DFT results

amorphous Si3N4 with 4.3 F and 4.3 NH per nm², (1-ethyl-1,4-cyclohexadiene)(ethylbenzene)ruthenium adsorbed, 1.16 nm² cell / ωB97M-V//r2SCAN+rVV10 (remark: not checked against measurements; crowded by its periodic images; one patch of a glass that a learned potential made; the slab has a lower form) / energy change on adsorption of the intact molecule (negative if bound): -1.11 eV
clean Cu(111), (ethylcyclopentadienyl)(pyrrolyl)ruthenium adsorbed on a full inhibitor layer of aniline (bound by aniline → C6H6N* + ½ H2; 5.4 per nm²), less one molecule per cell,, in-plane cell area 1.48 nm² / optB88-vdW//r2SCAN+rVV10 (remark: not checked against measurements) / energy change on adsorption of the intact molecule (negative if bound): -0.77 eV
clean W(110), HfCl4 adsorbed on a full inhibitor layer of octylphosphonic acid (bound by OctPO3H2 → PC8H18O3* + ½ H2; 5.4 per nm²), in-plane cell area 1.48 nm² / rev-vdW-DF2//r2SCAN+rVV10 (remark: not checked against measurements) / energy change on adsorption of the intact molecule (negative if bound): -0.44 eV
amorphous SiO2 film surface with an areal OH density of 4.1/nm², tricarbonyl(trimethylenemethane)ruthenium adsorbed on a full inhibitor layer of phenylphosphonic acid (bound by PhPO3H2 + OH* → PC6H6O3* + H2O; 3.4 per nm²), less one molecule per cell,, in-plane cell area 1.45 nm² / r2SCAN+rVV10 (remark: not checked against measurements; one patch of a glass that a learned potential made; the slab has a lower form) / energy change on adsorption of the intact molecule (negative if bound): -0.81 eV
amorphous HfO2 film surface with an areal OH density of 6.7/nm², (cyclopentadienyl)trimethoxohafnium adsorbed on a full inhibitor layer of (dimethylamino)trimethylsilane (bound by SiMe3(NMe2) + H* → SiC3H9* + C2H7N; 2.5 per nm²), in-plane cell area 1.19 nm² / optB88-vdW//r2SCAN+rVV10 (remark: not checked against measurements; one patch of a glass that a learned potential made) / energy change on adsorption of the intact molecule (negative if bound): -1.16 eV
bare TiN(100) slab, dicarbonyl(methylcyclopentadienyl)(nitrosyl)molybdenum adsorbed on a full inhibitor layer of butanethiol (bound by BuSH → C4H9S* + ½ H2; 5.6 per nm²), in-plane cell area 1.78 nm² / rev-vdW-DF2//r2SCAN+rVV10 (remark: not checked against measurements; the reference layer relaxed to a lower form) / energy change on adsorption of the intact molecule (negative if bound): -0.38 eV
amorphous Al2O3 film surface with an areal OH density of 7.2/nm², MoO2Cl2 adsorbed on a full inhibitor layer of octylphosphonic acid (bound by OctPO3H2 → OctPO3H2*; 4.5 per nm²), less one molecule per cell,, in-plane cell area 1.11 nm² / ωB97M-V//r2SCAN+rVV10 (remark: not checked against measurements; includes a rearrangement of the surface; one patch of a glass that a learned potential made; the reference layer relaxed to a lower form; the slab has a lower form) / energy change on adsorption of the intact molecule (negative if bound): -1.12 eV
clean Ru(0001), bis(acetylacetonato)dicarbonylruthenium adsorbed on a full inhibitor layer of acetic acid (bound by AcOH → C2H3O2* + ½ H2; 7.6 per nm²), less one molecule per cell,, in-plane cell area 1.57 nm² / optB88-vdW//r2SCAN+rVV10 (remark: not checked against measurements) / energy change on adsorption of the intact molecule (negative if bound): -1.10 eV
a-MoO3 surface (4.1 OH nm⁻²) representing the native oxide of molybdenum, H2 adsorbed on a full inhibitor layer of bis(dimethylamino)dimethylsilane (bound by SiMe2(NMe2)2 + H* → SiC4H12N* + C2H7N; 2.0 per nm²), in-plane cell area 1.46 nm² / r2SCAN+rVV10 (remark: this method missed its lab check on layers' densities and losses; one patch of a glass that a learned potential made) / energy change on adsorption of the intact molecule (negative if bound): -0.14 eV
clean Co(0001), MoCl5 adsorbed on a full inhibitor layer of trimethoxy(propyl)silane (bound by Si(nPr)(OMe)3 → SiC6H15O3* + ½ H2; 1.4 per nm²), less one molecule per cell,, in-plane cell area 1.47 nm² / optB88-vdW//r2SCAN+rVV10 (remark: not checked against measurements; its electronic state is in doubt) / energy change on adsorption of the intact molecule (negative if bound): -4.27 eV
bare cubic TaN(100), distorted, (cyclopentadienyl)trimethoxohafnium adsorbed, in-plane cell area 1.54 nm² / r2SCAN+rVV10 (remark: not checked against measurements; a structure isn't fully relaxed; the ideal slab's distortion is peculiar to this cell) / energy change on adsorption of the intact molecule (negative if bound): -4.58 eV
hydroxylated monoclinic ZrO2(-111), with 4.5 bridging OH per nm², tetrakis(dimethylamido)zirconium adsorbed on a full inhibitor layer of butanethiol (bound by BuSH + OH* → C4H9S* + H2O; 3.0 per nm²), less one molecule per cell,, 1.33 nm² cell / ωB97M-V//r2SCAN+rVV10 (remark: not checked against measurements; it binds more strongly between the inhibitors) / energy change on adsorption of the intact molecule (negative if bound): -1.85 eV
amorphous InGaZnO4 with 6.9 OH per nm², bis(ethylcyclopentadienyl)ruthenium adsorbed on a full inhibitor layer of aniline (bound by aniline + OH* → C6H6N* + H2O; 4.3 per nm²), 1.16 nm² cell / r2SCAN+rVV10 (remark: not checked against measurements; one patch of a glass that a learned potential made; the slab has a lower form) / energy change on adsorption of the intact molecule (negative if bound): -0.77 eV